Simulation summary

Within PBEsol on r²SCAN+rVV10 geometries, a shorted capacitor of polar (Pca21) Hf0.5Zr0.5O2 (001) between Ti-ended TiN(111) electrodes (8 cation planes thick, ordered alloy, rock-salt TiN strained to fit the film, single domain, polarization counted from cubic fluorite, with Ga in place of all the outermost cations and 1/2 O removed for each outermost cation at its top interface, polarized away from the top interface) (remark: not checked against measurements; an interface reacted; the film became distorted at an interface) is found to have an out-of-plane E-field in the film (negative if depolarizing) of -9.5 MV/cm.